Computed values

| Formula | Symmetry | Theory | Result |
|---|---|---|---|
| Sc3Sn | Pm-3m | DFT-PBEsol | elastic constant C44 43.44 GPa; Poisson's ratio (Hill average) 0.296; longitudinal speed of sound in a polycrystal 4.880 km/s; transverse speed of sound in a polycrystal 2.627 km/s; elastic Debye temperature 312.1 K |
| BiCo₂MgO₆ | R3, rhombohedral | PET-OMat-S (machine-learned potential) | elastic constant C44 76.12 GPa; Poisson's ratio (Hill average) 0.278; longitudinal speed of sound in a polycrystal 5.655 km/s; transverse speed of sound in a polycrystal 3.138 km/s; elastic Debye temperature 475.0 K |
| NiO2 | P63mc | r²SCAN+D3(BJ) | elastic constant C44 11.17 GPa; Poisson's ratio (Hill average) 0.239 |
| GaIn₅P₅As | P3m1, trigonal | GFN1-xTB (tight binding) | elastic constant C44 21.13 GPa; Poisson's ratio (Hill average) 0.333; Vickers hardness (empirical estimate) 3.750 GPa; longitudinal speed of sound in a polycrystal 4.615 km/s; transverse speed of sound in a polycrystal 2.309 km/s; elastic Debye temperature 260.5 K |
| InGa2B3As6 | P3m1 | DFT-PBEsol | elastic constant C44 35.67 GPa; Poisson's ratio (Hill average) 0.283; Vickers hardness (empirical estimate) 6.614 GPa; longitudinal speed of sound in a polycrystal 5.159 km/s; transverse speed of sound in a polycrystal 2.836 km/s; elastic Debye temperature 354.6 K |
| HgAlSbSe | R3m | DFT-PBEsol | elastic constant C44 19.74 GPa; Poisson's ratio (Hill average) 0.313; longitudinal speed of sound in a polycrystal 3.597 km/s; transverse speed of sound in a polycrystal 1.876 km/s; elastic Debye temperature 203.4 K |
| AlV₄CuTe₈ | P4̄2m, tetragonal | PET-OMat-S (machine-learned potential) | elastic constant C44 6.83 GPa; Poisson's ratio (Hill average) 0.372; longitudinal speed of sound in a polycrystal 2.479 km/s; transverse speed of sound in a polycrystal 1.119 km/s; elastic Debye temperature 119.4 K |
| Ge2SnS2Te | P-3m1 | PET-OMAD-S (machine-learned potential) | elastic constant C44 52.30 GPa; Poisson's ratio (Hill average) 0.266; longitudinal speed of sound in a polycrystal 4.343 km/s; transverse speed of sound in a polycrystal 2.452 km/s; elastic Debye temperature 286.6 K |
| InGa3BSb5 | R3m | PET-MAD-S 1.6 (machine-learned potential) | elastic constant C44 27.58 GPa; Poisson's ratio (Hill average) 0.255; Vickers hardness (empirical estimate) 4.607 GPa; longitudinal speed of sound in a polycrystal 4.055 km/s; transverse speed of sound in a polycrystal 2.325 km/s; elastic Debye temperature 254.0 K |
| In₈Y₃Ca | R3m, rhombohedral | PET-OMAD-S (machine-learned potential) | elastic constant C44 32.85 GPa; Poisson's ratio (Hill average) 0.269; longitudinal speed of sound in a polycrystal 3.839 km/s; transverse speed of sound in a polycrystal 2.159 km/s; elastic Debye temperature 245.8 K |
| W₂PbSnZn₂O₁₂ | P3̄, trigonal | PET-MAD-S 1.6 (machine-learned potential) | elastic constant C44 61.57 GPa; Poisson's ratio (Hill average) 0.347; longitudinal speed of sound in a polycrystal 5.779 km/s; transverse speed of sound in a polycrystal 2.800 km/s; elastic Debye temperature 415.4 K |
| In₃ZnCo₄ | P4/mmm, tetragonal | PET-OMat-S (machine-learned potential) | elastic constant C44 81.81 GPa; Poisson's ratio (Hill average) 0.312; longitudinal speed of sound in a polycrystal 4.698 km/s; transverse speed of sound in a polycrystal 2.454 km/s; elastic Debye temperature 336.1 K |
| Ga₃LiAs₂Se₂ | P4̄m2, tetragonal | MACE-MPA-0 (machine-learned potential) | elastic constant C44 27.79 GPa; Poisson's ratio (Hill average) 0.277; longitudinal speed of sound in a polycrystal 4.050 km/s; transverse speed of sound in a polycrystal 2.250 km/s; elastic Debye temperature 259.3 K |
| Cr₄UC₄ | I4/m, tetragonal | SevenNet-l3i5 (machine-learned potential) | elastic constant C44 69.25 GPa; Poisson's ratio (Hill average) 0.343; longitudinal speed of sound in a polycrystal 5.488 km/s; transverse speed of sound in a polycrystal 2.681 km/s; elastic Debye temperature 408.1 K |
| TaNa₃Se₄ | I4̄2m, tetragonal | MACE-MPA-0 (machine-learned potential) | elastic constant C44 6.15 GPa; Poisson's ratio (Hill average) 0.392; longitudinal speed of sound in a polycrystal 2.847 km/s; transverse speed of sound in a polycrystal 1.198 km/s; elastic Debye temperature 126.1 K |
| Na₃LaS₃ | R3̄, rhombohedral | PET-OMAD-S (machine-learned potential) | elastic constant C44 18.40 GPa; Poisson's ratio (Hill average) 0.305; longitudinal speed of sound in a polycrystal 4.449 km/s; transverse speed of sound in a polycrystal 2.359 km/s; elastic Debye temperature 266.8 K |
| Ni₆Pd | R3̄m, rhombohedral | MACE-MPA-0 (machine-learned potential) | elastic constant C44 79.95 GPa; Poisson's ratio (Hill average) 0.311; longitudinal speed of sound in a polycrystal 5.918 km/s; transverse speed of sound in a polycrystal 3.101 km/s; elastic Debye temperature 454.9 K |
| AgCo₈ | I4/mmm, tetragonal | MACE-MPA-0 (machine-learned potential) | elastic constant C44 114.0 GPa; Poisson's ratio (Hill average) 0.291; longitudinal speed of sound in a polycrystal 5.536 km/s; transverse speed of sound in a polycrystal 3.004 km/s; elastic Debye temperature 439.0 K |
| ZnTi₅Si₂ | I4/mmm, tetragonal | PET-OMAD-S (machine-learned potential) | elastic constant C44 76.12 GPa; Poisson's ratio (Hill average) 0.304; longitudinal speed of sound in a polycrystal 6.077 km/s; transverse speed of sound in a polycrystal 3.225 km/s; elastic Debye temperature 436.9 K |
| TiFe2Cd | P4/mmm | MACE-MPA-0 (machine-learned potential) | elastic constant C44 94.00 GPa; Poisson's ratio (Hill average) 0.310; longitudinal speed of sound in a polycrystal 5.022 km/s; transverse speed of sound in a polycrystal 2.633 km/s; elastic Debye temperature 360.3 K |
| NbSbO5 | P4/nmm | PET-MAD-S 1.6 (machine-learned potential) | elastic constant C44 42.24 GPa; Poisson's ratio (Hill average) 0.306; longitudinal speed of sound in a polycrystal 5.706 km/s; transverse speed of sound in a polycrystal 3.018 km/s; elastic Debye temperature 415.2 K |
| ZnPdY₂O₆ | R3̄, rhombohedral | MACE-MPA-0 (machine-learned potential) | elastic constant C44 31.85 GPa; Poisson's ratio (Hill average) 0.328; longitudinal speed of sound in a polycrystal 5.019 km/s; transverse speed of sound in a polycrystal 2.542 km/s; elastic Debye temperature 367.0 K |
| ZnHgCd₄S₆ | P3m1, trigonal | PET-OMAD-S (machine-learned potential) | elastic constant C44 15.16 GPa; Poisson's ratio (Hill average) 0.371; longitudinal speed of sound in a polycrystal 3.999 km/s; transverse speed of sound in a polycrystal 1.812 km/s; elastic Debye temperature 211.1 K |
| GaNiPtSc | P6₃mc, hexagonal | PET-OMat-S (machine-learned potential) | elastic constant C44 39.41 GPa; Poisson's ratio (Hill average) 0.343; longitudinal speed of sound in a polycrystal 4.419 km/s; transverse speed of sound in a polycrystal 2.161 km/s; elastic Debye temperature 286.3 K |